- reaction TiF4(OH2)(g) → TiF4(g) + H2O(g): CCSD(T)//ωB97X-D3(BJ) (remark: not checked against measurements; some of this molecule's thresholds have a large triples correction) BDE at 0 K 0.51 eV